Calculated properties

formula  space group  system  functional  remark  result
HfTiSi2  Cmmm  at 10 GPa  GGA-PBEsol  -  density of states within about 0.2 eV of the Fermi energy 0.444 states/eV per atom
CoPt2Cu2  R3m  +3% uniaxial strain along [11-20], other dimensions held  GGA-PBEsol  -  density of states within about 0.2 eV of the Fermi energy 0.820 states/eV per atom; degree of spin polarisation around E_F -54.20 %; maximum local spin moment 1.823 μ_B; strain energy 12.80 meV per atom; uniaxial tensile stress (negative in compression) 9.890 GPa
GeBiGaSe4  I-4m2  -  GGA-PBE  -  density of states within about 0.2 eV of the Fermi energy 0.292 states/eV per atom
HfWTi3C5  R3m  +3% uniaxial strain along [0001]  r2SCAN meta-GGA  -  density of states within about 0.2 eV of the Fermi energy 0.182 states/eV per atom
AgCuInIr  No. 47  ε_biax = -2.25% in the (001) plane, all other strains zero  r2SCAN meta-GGA  -  density of states within about 0.2 eV of the Fermi energy 0.239 states/eV per atom; mean Fermi velocity ⟨v_F⟩ 7.501 10⁵ m/s; strain energy 21.22 meV per atom; mean in-plane normal stress in the tension-positive convention -9.971 GPa
MnFePdNi5  P4/mmm  -  GGA-PBEsol  doubtful  density of states within about 0.2 eV of the Fermi energy 2.036 states/eV per atom; degree of spin polarisation around E_F -14.88 %
B2 PtTi  -  -  optB88-vdW  -  density of states within about 0.2 eV of the Fermi energy 1.486 states/eV per atom; mean Fermi velocity ⟨v_F⟩ 3.742 10⁵ m/s; elastic modulus C11 177.3 GPa; elastic modulus C12 208.6 GPa
Au2BaMn  No. 123  -  r2SCAN meta-GGA  -  density of states within about 0.2 eV of the Fermi energy 0.645 states/eV per atom; mean Fermi velocity ⟨v_F⟩ 5.096 10⁵ m/s; degree of spin polarisation around E_F -39.25 %; maximum local spin moment 4.348 μ_B